* rhombohedral perovskite AlLaO3, Mo atom occupying an Al lattice site: DD-RSH-CAM (remark: less sure for a partly filled d or f shell; r2SCAN misplaces the host's 4f levels; the host's gap may be too wide) E(3+/2+) - E_VBM 2.52 eV, E_CBM - E(3+/2+) 3.90 eV, E(2+/+) - E_VBM 3.16 eV, E_CBM - E(2+/+) 3.26 eV, E(+/0) - E_VBM 3.83 eV, donor ionization energy (+/0) 2.59 eV
* O vacancy with 2 N in place of 2 O beside it near the interface of amorphous Al2O3 on β-Ga2O3(-201), 1.1 Å into β-Ga2O3 from interface 1: hybrid DFT (HSE06) (remark: one site in one model; the defect moves or rebonds away from this site; includes a wider rearrangement of the stack; not checked against measurements) passivation reaction energy (negative if exothermic) exchanging atoms with N2 molecules and O2 molecules (Fermi level at mid-gap of β-Ga2O3) 9.07 eV
* gaseous NbCl4(NEtMe), name: tetrachloro(ethylmethylamido)niobium: ωB97M-V//ωB97X-D3(BJ) energy change on structural relaxation of the anion after vertical electron attachment -0.36 eV
* (0001) surface of fluorinated α-Al2O3, 10.2 F atoms/nm², reaction Al(DME)* + 3 F* → Al vacancy + AlF3(DME)(g) (DME = 1,2-dimethoxyethane) at a top Al atom (originally bonded to 3 F and 3 O), 1.37 nm² cell of a rebuilt version of the surface: rev-vdW-DF2//r2SCAN+rVV10 (remark: not checked against measurements; a state may be metastable; the surface has many rebuilt forms, and lower ones may exist) energy to desorb the etch product 4.74 eV
* HfO2 in the antipolar Pbca phase with Sr substituting on 3.12% of cation sites and O-site vacancies on 1.56% (compensating) plus 1.56% (uncompensated) of O sites, fully relaxed, single Hf31SrO62 SQS: DFT (r2SCAN) (remark: not checked against measurements) pseudocubic lattice parameter, shortest axis 5.012 Å, intermediate pseudocubic lattice parameter 5.088 Å, maximum pseudocubic lattice parameter 5.244 Å
* HfF3-NH2 + H2O2 reaction (aq, Hf–N cleavage, O–O retained, cluster model of oxidized Hf nitride surface), 3 added explicit waters, c(etchant) = 1 mol/L, via initial addition of the new group to the metal: r2SCAN-D4/SMD//B3LYP-D4 (remark: this method missed its lab check; includes the metal's uptake of water; the metal may hold too few waters) product-complex free energy at 25 °C, referenced to the free reactants -178.6 kJ/mol
* an adlayer of CH3C on Al-terminated D023-ZrAl3(110), 1.47 nm² cell: rev-vdW-DF2 (remark: the surface itself rearranges) work function at an adsorbate density of 8.2 nm⁻² 3.55 eV, work function at an adsorbate density of 8.8 nm⁻² 3.67 eV, work function at an adsorbate density of 9.5 nm⁻² 3.72 eV, work function at an adsorbate density of 10.2 nm⁻² 3.70 eV, average net Bader charge on each adsorbate at 10.2 nm^-2 -1.88 e
* the gas-phase dissociation SnEt4 → SnEt3 + C2H5: CCSD(T)//ωB97X-D3(BJ) (remark: not checked against measurements) bond dissociation energy at 0 K 2.82 eV
* ferroelectric o-phase (Pca21) ZrO2 (001) layer between two grounded Mo-terminated MoN (0001) contacts, single-domain film of 8 cation layers, sharp interfaces, MoN (NiAs structure) strained to the film lattice, P relative to cubic fluorite: PBEsol in Quantum ESPRESSO on r2SCAN+rVV10 geometries (remark: not checked against measurements; the electrode is strained by up to 7.6%) out-of-plane electric field in the film (negative when opposite to the polarization) 5.0 MV/cm
* interstitial H near the interface of SiO2 on Si(001) under 1.5% biaxial tension, 1.2 Å into the amorphous SiO2 from interface 1, bonded to 1 Si at charge +1, bonded to 1 H at charge -1: TASK (remark: one site in one model; one charge is only metastable; includes a wider rearrangement of the stack; its rebonding leaves an atom further out short of a bond; the H stays a proton, with its electrons on the stack's own atoms; the same calculation in HSE06 missed its lab check) defect level (+1/0) above EV of silicon 1.12 eV
* amorphous Ta2O5 with a surface OH density of 4.7 nm⁻², surface O atom (bonded to 2 Ta; 1.9 Å below the adsorbate-free surface's top heavy atom) beside the adsorbed product of the step O-H* + O-AlMe(OiPr)* → (O)2Al(OiPr)* + CH4 (earlier: AlMe2(OiPr) monomer binds at O-H and loses Me as CH4), coverage 0.79 × 10¹⁴ cm⁻²: r2SCAN+rVV10 (remark: one small patch, and a learned potential made the glass; the surface is metastable, as it has a lower form; the product may have lower forms) distance from O to its nearest bonded Ta neighbour 1.90 Å, longest O–Ta bond length 2.00 Å
* amorphous Si3N4 surface terminated with 4.3 NH2 and 4.3 NH groups per nm², band of the N-H stretch of NH bonded to two Si (one mode per cell) at the reacting site before the step N-H* + SiMe3(NMe2) → N-SiMe3* + HNMe2, 1.2 nm² per periodic cell: r2SCAN+rVV10 (remark: such values missed their lab check in r2SCAN+rVV10; one small patch, and a learned potential made the glass) harmonic normal-mode frequency 3554 cm⁻¹, ν_anh (Morse estimate) 3392 cm⁻¹, ω_harm (D in place of H) 2601 cm⁻¹
* Ru(0001), with a quarter layer of O in hcp hollows (2×2), gain peak (mostly the symmetric C-H stretch of CH3 bonded to N) in the infrared difference spectrum (after less before, reacting groups only, field normal to the surface, 20 cm-1 line width) of the step Ti(NMe2)4 → Ti(NMe2)3* + NMe2*, 1.0 nm² cell: r2SCAN+rVV10 (remark: such values missed their lab check in r2SCAN+rVV10; the product may have lower forms) harmonic normal-mode frequency 2927 cm⁻¹
* amorphous indium gallium zinc oxide with an atomic ratio of In:Ga:Zn = 1:4:1, O atom (neighbours Ga at 1.84 Å (which has 4 O), Ga at 1.89 Å (5 O), Ga at 2.22 Å (5 O); 3.43 Å from the defect) at an O vacancy (charge 0; the missing O was bonded to 3 Ga; nearest metals Ga at 1.5 Å, Ga at 1.6 Å, Ga at 2.6 Å, Ga at 3.5 Å and Zn at 3.5 Å): r2SCAN ΔSCF (remark: not checked against measurements; a learned potential made the glass) EB(O 1s) − ⟨EB(O 1s, defect-free film)⟩ -0.50 eV
* reaction Rh(Me-amd)(CO)2* → Rh(CO)2* + Me-amd* on Rh(111) precovered with 23.5 B per nm², 1.57 nm² cell, Me-amd: N,N'-dimethylacetamidinate: rev-vdW-DF2 (remark: this method missed its lab check on clean surfaces' barriers; the surface itself rearranges; an adsorbed state may be short-lived; the layer has a lower arrangement that the search missed; the search may have missed a lower arrangement of the layer; DFT didn't follow the whole path) activation energy from the adsorbed reactant 0.56 eV
* a-In-Zn-O (cation ratio In:Zn = 5:1), H atom (of a hydroxyl; nearest O at 0.973 and 2.26 Å; its O has Zn at 2.25 Å (which has 4 O), In at 2.25 Å (4 O), In at 2.40 Å (6 O)) at interstitial H (charge -1; as a hydroxyl; nearest metals Zn at 2.5 Å, Zn at 2.7 Å, In at 2.8 Å, In at 2.8 Å and In at 2.9 Å): DFT (r2SCAN) (remark: such values missed their lab check, which had only other elements; a learned potential made the glass; it may ionize in a larger cell; metals trap two of the electrons, and in HSE06 such forms are almost never as stable as charge +1) ²H QCC (C_Q) 0.283 MHz, EFG tensor asymmetry 0.03